r2SCAN+rVV10 gives Zn25Fe2Se27 (No. 160) (distant pair) a theoretical widest gap near the Fermi level of 0.824 eV and a theoretical gap between filled and empty levels of 0.000 eV.
PBEsol0 predicts that Te_S (site 2 of 4) in Zr2TiSnS8 (No. 10) (1 of 16 replaced) has a theoretical widest gap near the Fermi level of 0.713 eV and a theoretical gap between filled and empty levels of 0.713 eV.
HSE06 predicts that ordered CdSe0.375Te0.625 (No. 8) has a theoretical widest gap near the Fermi level of 1.372 eV and a theoretical gap between filled and empty levels of 1.372 eV.
HSE06+D3(BJ) predicts that As_N in CuH6N2Br (No. 15) (1 of 12 replaced) has a theoretical widest gap near the Fermi level of 3.571 eV and a theoretical gap between filled and empty levels of 3.571 eV.